According to r²SCAN+U, magnetoplumbite (Fe12PbO19) has a magnetic moment of 0.62 Bohr magnetons per atom. Measurements on it find a saturation moment per atom of 0.613 μB (M-type hexagonal ferrite, per formula unit, at 0 K).

At the PBE+D3 level, perovskite MnRbF3 (remark: in its own antiferromagnetic order) shows a magnetic moment of 0.00 Bohr magnetons per atom.

At the r²SCAN+D3 level, LiNiPO4 [Pnma] (remark: in its own antiferromagnetic order) shows a magnetic moment of 0.00 Bohr magnetons per atom.

According to vdW-DF2, CrP4 [C2/c] (remark: in its own antiferromagnetic order) has a magnetic moment of 0.00 Bohr magnetons per atom.

According to RPBE, layered LiVO2 [R-3m] (remark: in its own antiferromagnetic order) has a magnetic moment of 0.00 Bohr magnetons per atom.

At the DFT (PBEsol) level, CeRhAs [Pnma] shows a magnetic moment of 0.00 Bohr magnetons per atom.

According to r²SCAN+D4, kagome metal Bi5Ti3Cs has a magnetic moment of 0.00 Bohr magnetons per atom.

According to B3LYP, Mn3Sm2Sb4S12 [C2/m] (remark: in its own antiferromagnetic order; 4f moments left out) has a magnetic moment of 0.00 Bohr magnetons per atom.

At the r²SCAN0 level, alpha-Co2Si shows a magnetic moment of 0.06 Bohr magnetons per atom.

According to DFT (PBEsol), YbKSiS4 [P2_1] has a magnetic moment of 0.12 Bohr magnetons per atom.

According to revPBE, GaY [Cmcm] has a magnetic moment of 0.00 Bohr magnetons per atom.

According to r²SCANh, IrHo [Pm-3m] (remark: in its own antiferromagnetic order; 4f moments left out) has a magnetic moment of 0.00 Bohr magnetons per atom.